Q: What does r2SCAN meta-GGA give for an O atom (bonded to 2 In and 1 Zn; 3.10 Å from the defect) at interstitial H (charge -1; as a hydroxyl; nearest metals Zn at 2.4 Å, In at 2.8 Å, In at 2.9 Å, In at 3.0 Å and In at 3.1 Å) in amorphous indium-zinc oxide (2:1 In:Zn) (remark: not checked against measurements; a learned potential made the glass; metals trap two of the electrons, and in HSE06 such forms are almost never as stable as charge +1; without the cell's charged background, about 0.2 eV higher per unit of positive charge; with the core hole its sign may differ)?
A: The O 1s XPS binding energy shift (initial-state approximation) referenced to the mean of all O sites in the defect-free film is 0.13 eV and the change in the atom's initial-state O 1s binding energy on introducing the defect is 0.27 eV.

Q: What does PBEsol with spin-orbit coupling give for an α-In2Se3-type monolayer of AlInS3 (S-Al-S-In-S from the bottom) (relaxed from a polar starting structure with the fourfold-coordinated metal at the bottom and the sixfold-coordinated one on top) (remark: not checked against measurements; another form is lower than the polar one)?
A: The E_VBM(Γ) − E_vac (top side) is -6.797 eV and the conduction band minimum at M relative to the top vacuum level is -5.238 eV.

Q: What does PBEsol ΔSCF on r²SCAN+rVV10 geometries give for an O atom (bonded to Mo; accepting an H bond from O) of intact adsorbed MoOCl4 on monoclinic ZrO2(-111) hydroxylated to 4.5 bridged OH groups/nm² (adsorbed at an areal density of 0.75/nm²) (remark: not checked against measurements; a bond of the surface opens)?
A: The O 1s core-level shift (CLS) from the line of O bound to Mo in gas-phase MoOCl4 is -2.87 eV.

Task: estimate the r²SCAN+rVV10 result for the removal of one surface atom as MgCl2(g) on hydroxyl-covered MgO(111) with a starting bridging OH coverage of 13.1 nm⁻², after HCl adsorption to 2.2 nm⁻² (0.92 nm^2 surface supercell) (remark: not checked against measurements; an upper bound).
Answer: lowest-energy removal cost among the sites examined, any ligands taken off the surface 5.04 eV

Task: estimate the r2SCAN meta-GGA result for titanium-site gold in rutile TiO2 (in the q = -3 charge state).
Answer: avg. Bader charge (2 O sites, 2.1 Å from defect center) -1.06 e, avg. Bader charge (4 O sites, 2.3 Å from defect center) -1.06 e, Bader partial charge q on one titanium atom lying 2.9 Å from the defect center 2.31 e, Bader partial charge q on one titanium atom lying 3.0 Å from the defect center 2.31 e, avg. Bader charge (4 O sites, 3.5 Å from defect center) -1.19 e and avg. Bader charge (4 Ti sites, 3.6 Å from defect center) 2.30 e

Task: estimate the r²SCAN+rVV10 result for the band of the symmetric Ir-O stretch of O bonded to two Ir and Ru (one mode per cell) at the reacting site after the step RuCp2 → Ru(C5H5)* + C5H5* on Ir(111), with a quarter layer of O in fcc hollows (2×2) (supercell cross-section 1.0 nm²) (remark: such values missed their lab check in r2SCAN+rVV10; the product may have lower forms).
Answer: vibrational frequency in the harmonic approximation 450 cm-1 and harmonic frequency ω of the deuterated analog (D for H) 448 cm-1

Q: What does PBEsol ΔSCF on r²SCAN+rVV10 geometries give for a C atom (in a molecule with no bond to the surface; bonded to 2 H, N and C; one of 4 alike) of intact adsorbed Zr(NEtMe)4 on α-cristobalite SiO2(101) with 4.9 single silanols per nm² (coverage 0.61 per nm²) (remark: not checked against measurements; at best metastable, as a reacted form is lower)?
A: The C 1s binding energy shift relative to the C bonded to 2 H, N and C in Zr(NEtMe)4 vapor is 0.14 eV.

Task: estimate the HSE06 hybrid DFT result for the Ga vacancy-H complex in the near-interface region of coherent Al0.25Ga0.75N on (0001) GaN (4.2 Å into the Al0.25Ga0.75N from interface 1, the Ga face, (0001), of GaN against Al0.25Ga0.75N) (remark: one site in one model; a broken-symmetry spin state; this method missed its lab check).
Answer: thermodynamic charge transition level ε(+1/0) referenced to the GaN valence band maximum 0.67 eV

Task: estimate the ωB97X-D3(BJ) result for the transition state of the gas-phase ligand exchange Sc(Me-amd)Cp2 + SiH2Cl2 → ScCp2Cl + SiH2ClN(C(CH3)(NCH3))(CH3) (singlet path, step 1 of 2; Me-amd: N,N'-dimethylacetamidinate).
Answer: interatomic distance R(Sc-N) for the bond cleaved during the reaction 2.24 Å, Mayer bond order (MBO) of the Sc–N bond cleaved during the reaction 0.53, interatomic distance R(Si-Cl) for the bond cleaved during the reaction 2.24 Å, Mayer bond order (MBO) of the Si–Cl bond cleaved during the reaction 0.84, distance between the Sc and Cl atoms that become bonded in the reaction 3.39 Å and MBO of the Sc–Cl bond that forms in the reaction 0.17

Q: What does DD-PBE0 on HSE06 geometries give for gallium-site magnesium complexed with gallium-site cadmium in wurtzite GaN (charge -1, spin 1/2, about Cs symmetry, nucleus: Mg with 4 N at 2.02 to 2.05 Å, part of the defect, 2.05 Å from the atom with the most spin) (remark: the isotropic part lacks core polarization)?
A: The ²⁵Mg isotropic hyperfine coupling constant is 3.71 MHz and the anisotropic ²⁵Mg hyperfine coupling constant b (A∥ = a + 2b) is -0.55 MHz.

Q: What does RPBE on rescaled r²SCAN geometries give for He trapped at a vacancy of N in tetragonal Ti2N (P4_2/mnm, no. 136) (remark: not checked against measurements)?
A: The log₁₀(N_vac/N_host) for a trapped He fraction of 0.5 at T = 100 °C is -4.9, the log₁₀(N_vac/N_host) for a trapped He fraction of 0.5 at T = 400 °C is -2.8 and the log₁₀(N_vac/N_host) for a trapped He fraction of 0.5 at T = 800 °C is -1.8.

Task: estimate the harmonic transition-state theory on r²SCAN+rVV10//rev-vdW-DF2 result for the reaction Ru(CO)5* → Ru(CO)4* + CO* on Ru(0001) precovered with 3.8 CO per nm² (1.59 nm² cell) (remark: the same calculation in rev-vdW-DF2 missed its lab check on clean surfaces' barriers; a ligand is bound by another atom than usual; it may split as it lands; the saddle is mainly another motion than the bond's breaking; may be too fast, as any rise to the separated fragments isn't counted).
Answer: log10 of the forward rate coefficient in s⁻¹ at 200 °C 11.8, log10 of the forward rate coefficient in s⁻¹ at 300 °C 12.0 and log10 of the forward rate coefficient in s⁻¹ at 400 °C 12.2

Q: What does HSE06 hybrid DFT give for a V_O carrying 2 extra H atoms near the Al2O3/GaN(0001) heterointerface (depth 2.7 Å in a-Al2O3 from interface 1 with the Ga face (0001) of GaN) (remark: one site in one model; this method missed its lab check)?
A: The isotropic 1H hyperfine parameter at the most spin-polarized atom in charge state +1 is 809.7 MHz.

Task: estimate the collision theory for hard spheres 5 Å across result for the gas-phase oxidative addition Rh(EtCp) + SiHCl3 → RhH(SiCl3)(EtCp) (remark: not checked against measurements; no saddle was found, and the real rate may be far lower; needs a change of spin, so may be far slower; may be far slower at low pressure).
Answer: upper bound on log10(k∞/cm³ molecule⁻¹ s⁻¹) on the singlet surface at 100 °C -9.6, upper bound on log10(k∞/cm³ molecule⁻¹ s⁻¹) on the singlet surface at 200 °C -9.6, upper bound on log10(k∞/cm³ molecule⁻¹ s⁻¹) on the singlet surface at 300 °C -9.5 and upper bound on log10(k∞/cm³ molecule⁻¹ s⁻¹) on the singlet surface at 400 °C -9.5

Task: estimate the r2SCAN meta-GGA result for a vacant lanthanum site complexed with oxygen-site nitrogen in hexagonal La2O3 (charge +4, at a 4-fold site of O, C1 symmetry, local vibrational mode: the 5th highest of 6, mostly of atoms other than the defect's N) (remark: its lab check passed, but had no case like this).
Answer: ν_harm(¹⁵N) − ν_harm(¹⁴N) for isotopic substitution of the defect N -2.0 cm-1

Task: estimate the r²SCAN+rVV10 result for Pt(MeCp)Me3 adsorbed on fluorinated bixbyite Y2O3(111), with 3.1 bridging F per nm² (molecular adsorbate, areal density 0.52 nm⁻²).
Answer: distortion energy of the surface on adsorption 0.09 eV, adsorbate preparation energy 0.07 eV, interaction energy of adsorbate and substrate frozen in their adsorbed geometries -1.35 eV and nonlocal dispersion component of E_ads -0.53 eV

Task: estimate the r2SCAN meta-GGA result for an O-vacancy–2H complex near the interface of a HfO2/SiO2 bilayer on Si0.75Ge0.25(001) strained to Si (in amorphous SiO2 on top of Si0.75Ge0.25(001), 1.3 Å away from their boundary, interface 1) (remark: one site in one model; the passivant doesn't stay bonded at the defect; its depth differs with its charge; not checked against measurements).
Answer: energy required to remove 2 H as free atoms, with the charge staying at +1 3.98 eV

Q: What does r²SCAN on HSE06 geometries give for hafnium-site tungsten complexed with oxygen-site sulfur in baddeleyite-type HfO2 (charge +1, spin 1/2, on the O site with 4 Hf at a mean 2.20 Å, about C1 symmetry, nucleus: Hf with 7 O at 2.03 to 2.24 Å, 3.23 Å from the atom with the most spin)?
A: The integrated spin magnetization in the atom's Voronoi volume is 0.001 electrons.

Task: estimate the DD-PBE0 on HSE06 geometries result for a vacant carbon site complexed with silicon-site vanadium in 4H-SiC (P6_3mc, no. 186) (4H polytype, charge 0, spin 1/2, on the hexagonal site of C and the hexagonal site of Si, about Cs symmetry, nucleus: Si with 4 C at 1.87 to 1.90 Å, 3.13 Å from the atom with the most spin, mean of 4 alike) (remark: the isotropic part lacks core polarization).
Answer: A_iso(²⁹Si) -19.8 MHz and anisotropic ²⁹Si hyperfine constant b (A∥ = a + 2b) -0.91 MHz

Task: estimate the r²SCAN + Landauer transport result for the bcc W Σ9 (114)[1-10] symmetrical tilt grain boundary containing P (interstitial segregant, 4.69 atoms/nm² of boundary) (remark: this method missed its lab check on pure metals' clean boundaries; the solute changed the boundary's structure; may not be converged).
Answer: solute contribution to the specific grain boundary resistance 0.59 fΩ m², resistance–area product (RA) 1.92 fΩ m², R̄ 62.5 % and ballistic Landauer conductance per unit area 0.3259 ×10¹⁵ S/m²

Q: What does r²SCAN ΔSCF on r²SCAN+rVV10 geometries give for a C atom (in CH3; bonded to 3 H, and to O of the surface; one of 2 alike) of reacted AlMe3 (split into CH3Al (on O), CH3 (on O) and CH3CuO (with CuO from the slab, with no bond to the surface)) on bare Cu2O(111) (coverage 0.81 per nm²) (remark: its lab check passed, but had no case like this; another termination may be more stable; the surface is metastable, as it has a lower form; includes a rearrangement of the slab; other products may be lower; less sure, as electrons probably drifted into a level that the hole pulls down)?
A: The C 1s core-level binding energy (CLBE, from the surface's pre-adsorption vacuum level, aligned to one measured peak) is 291.22 eV.

Task: estimate the r2SCAN meta-GGA result for a vacant aluminum site complexed with arsenic-site oxygen in zinc blende AlAs (F-43m, no. 216) (charge 0, C3v symmetry, local vibrational mode: the 4th highest of 5, in a phonon gap) (remark: its lab check passed, but had no case like this; the ground state's spin is unsure).
Answer: change in harmonic vibrational frequency upon ¹⁸O labeling of the ¹⁶O atom of the defect -8.6 cm-1

Q: What does HSE06 hybrid DFT give for an O vacancy near the interface of nitrided SiO2 on 4H-SiC(11-20) (2.0 Å into the amorphous SiO2 from interface 1, at a site bonded to 2 Si) (remark: one site in one model; a metastable level; this method missed its lab check)?
A: The vertical +2-to-+1 level measured from the valence band maximum of 4H-SiC is 2.89 eV, the structural relaxation energy after vertical charging, q = +2 to q = +1 is 2.30 eV and the mass-weighted displacement ΔQ between charge states +2 and +1 is 3.1 amu^½ Å.

Q: What does HSE06 hybrid DFT give for titanium-site gold in cubic perovskite SrTiO3 (remark: a further charge may be stable)?
A: The highest stable charge state is 1 e and the lowest stable net charge is -3 e.